Simulation summary

At the PBEsol ΔSCF on r2SCAN+rVV10 geometries level, an N atom (in C6H18N3Sn; bonded to 2 C and Sn) of reacted Sn(NMe2)4 (split into C6H18N3Sn (on Al) and C2H6N (on Al)) on Al(111) (clean surface) (areal coverage of 0.91 per square nanometer) (remark: not checked against measurements; other products may be lower; the hole is probably overscreened in this small cell; a charge-transfer final state, so the main line may lie higher) shows a work-function-corrected N 1s binding energy shift (adsorbate-free surface Φ added) from N bonded to 2 C and Sn in tetrakis(dimethylamido)tin(IV) vapour of -1.53 eV.

According to r2SCAN ΔSCF on HSE06 geometries, an N atom (bonded to 4 Ga at 1.93 to 1.97 Å; 3.9 Å from the defect's centre; 1.4 Å into the GaN from the interface at the Ga face (0001) of GaN) at an O vacancy with added 2 F (charge 0; 0.9 Å into the amorphous SiO2 from the interface at the Ga face (0001) of GaN) in a stack of SiO2 on the polar faces of GaN (remark: atoms' shifts narrowly missed their lab check; one small model of the interface) has a ΔEB(N 1s) relative to the same atom in the defect-free system of -0.29 eV.

At the HSE06 ΔSCF on r2SCAN+rVV10 geometries level, an N atom (bonded to C and Mo; one of 2 alike) of intact adsorbed Mo(NtBu)2(NMe2)2 on a-SiO₂ with F coverage of 4.1 nm⁻² (areal coverage of 0.69 per square nanometer) (remark: not checked against measurements; one small patch, and a learned potential made the glass; the surface is metastable, as it has a lower form) shows a core-level N 1s binding-energy shift (relative to N bonded to C and Mo in gaseous Mo(NtBu)2(NMe2)2) of 1.10 eV.

According to PBEsol ΔSCF on r2SCAN+rVV10 geometries, an N atom (bonded to C and Ta, and to Mo of the surface) of intact adsorbed Ta(NtBu)(NEt2)3 on Mo(110) (clean surface) (areal coverage of 0.65 per square nanometer) (remark: not checked against measurements) has a core-level N 1s binding-energy shift (relative to N bonded to C and Ta in gaseous Ta(NtBu)(NEt2)3, after adding the adsorbate-free surface's work function) of 0.10 eV.

According to r2SCAN ΔSCF on HSE06 geometries, an N atom (bonded to 3 Si at 1.74 to 1.87 Å; 2.6 Å from the defect's centre; 1.9 Å into the amorphous Si4O5N2 from the interface) at a Si dangling bond (backed by three Si, a centre of the Pb family) with added OH (charge 0; 0.7 Å into the Si from the interface) in a stack of Si(001) with an overlayer of Si₄O₅N₂ (remark: atoms' shifts narrowly missed their lab check; one small model of the interface) has a N 1s binding energy shift relative to the average inside the defect-free amorphous Si₄O₅N₂ of 0.16 eV.

According to PBEsol ΔSCF on HSE06 geometries, an N atom (bonded to 1 Si at 1.87 Å, 1 Al at 1.90 Å and 2 Ga at 1.96 to 1.98 Å; 0.0 Å from the defect's centre; 0.7 Å into the Al0.25Ga0.75N from the interface at the N face (000-1) of Al0.25Ga0.75N) at an N dangling bond (backed by two Ga and one Al) (charge -1; 0.7 Å into the Al0.25Ga0.75N from the interface at the N face (000-1) of Al0.25Ga0.75N) in a stack of polar-oriented Al₀.₂₅Ga₀.₇₅N with Si₃N₄ overlayers (remark: atoms' shifts narrowly missed their lab check; one small model of the interface; the defect has rebonded away from its first site) has a ΔBE(N 1s) vs. the interior average of defect-free Al₀.₂₅Ga₀.₇₅N of -0.01 eV, an initial-state component of the N 1s binding-energy shift, referenced to the average peak position inside the pristine Al₀.₂₅Ga₀.₇₅N of -0.16 eV and a final-state contribution to the N 1s binding-energy shift relative to the mean line inside defect-free Al₀.₂₅Ga₀.₇₅N of 0.15 eV.

According to r2SCAN ΔSCF on HSE06 geometries, an N atom (bonded to 3 Ga at 1.90 to 1.92 Å and 1 Al at 2.06 Å; 3.3 Å from the defect's centre; 1.0 Å into the GaN from the interface at the N face (000-1) of GaN) at an N dangling bond (backed by three Ga) with S in place of the N (charge 0; 0.6 Å into the GaN from the interface at the N face (000-1) of GaN) in a stack of Al₂SiO₅ layer on the (0001) surface of GaN (remark: atoms' shifts narrowly missed their lab check; one small model of the interface) has a ΔEB(N 1s) relative to the same atom in the defect-free system of -0.05 eV.

At the HSE06 ΔSCF on r2SCAN+rVV10 geometries level, an N atom (bonded to 2 C and Si, and to Si of the surface) of intact adsorbed SiMe3(NMe2) on clean Si₀.₅Ge₀.₅(100)-p(2×2) with buckled dimers (areal coverage of 0.82 per square nanometer) (remark: not checked against measurements; one random arrangement of the alloy) shows a ΔEB(N 1s) relative to N bound to one Si and 2 C in gaseous (CH3)3SiN(CH3)2 of 1.58 eV.

According to PBEsol ΔSCF on r2SCAN+rVV10 geometries, an N atom (in NH4, which has no bond to the surface; bonded to 4 H; donating 5 H bonds to O) of reacted NH3 (turned into NH4 (with H from the slab, with no bond to the surface)) on hydroxylated α-Al₂O₃(0001) (5.1 terminal OH/nm², 5.1 bridging OH/nm²) (areal coverage of 0.73 per square nanometer) (remark: not checked against measurements; other products may be lower) has a N 1s binding energy shift relative to N bonded to 3 H in gas-phase NH₃ of 1.25 eV.

At the r2SCAN ΔSCF on r2SCAN+rVV10 geometries level, an N atom (bonded to 2 C and Si, and to In of the surface) of intact adsorbed SiMe2(NMe2)2 on bare, unpassivated (110) In₀.₅Ga₀.₅As (areal coverage of 0.69 per square nanometer) (remark: not checked against measurements; the alloy is an ordered stand-in) shows a N 1s BE shift referenced to N attached to 2 C and one Si in BDMADMS vapor of 0.35 eV, a N 1s core-level shift in the initial-state approximation, referenced to N bonded to 2 C and Si in gaseous Me2Si(NMe2)2 of 2.35 eV and a core-hole screening component of the N 1s XPS chemical shift (relative to N with 2 C and one Si as bonded neighbors in SiMe2(NMe2)2 vapor) of -2.00 eV.

At the LAK ΔSCF on r2SCAN geometries level, an N atom (bonded to 5 Ti at 2.06 to 2.10 Å; 3.0 Å from the defect's centre; 4.3 Å into the electrode from the electrode's other outer plane) at an N vacancy (4.3 Å into the electrode from the electrode's outer plane) in a stack of TiN(001)/a-HfO₂/TiN(001) stack with 5.2 extra O atoms per nm² (remark: atoms' shifts narrowly missed their lab check; one small model of the interface; the stack has a lower, rebuilt form; includes a wider rearrangement of the stack) shows a ΔEB(N 1s) relative to the same atom in the defect-free system of -0.69 eV.

According to r2SCAN ΔSCF, Li(Ga)-Fᵢ in wurtzite GaN in P6₃mc (charge -1, atom: N with 1 F at 1.49 Å and 3 Ga at 1.95 to 1.99 Å, 1.5 Å from the defect) (remark: such values missed their lab check) has an EB(N 1s) − EB(N 1s, perfect crystal) of 1.68 eV, an initial-state term of ΔEB(N 1s) (defective minus perfect crystal) of 1.73 eV and a core-hole screening component of the nitrogen 1s XPS chemical shift vs. the defect-free crystal of -0.05 eV.